Simulation summary

Within DFT-PBEsol, CsMg₄SbBi₂ [P4/mmm] is found to have a mean atomic volume of 32.1 Å³ per atom.
Al₅Cu₄Ir [C2/m] was studied in DFT-HSE06, where its mean atomic volume equals 14.2 Å³ per atom.
Ba2Ru4As3P [Amm2] was studied in DFT-HSE06, where its mean atomic volume equals 20.8 Å³ per atom.
Within PET-OMat-S (machine-learned potential), Co7Sn [Fm-3m] is found to have a mean atomic volume of 12.0 Å³ per atom.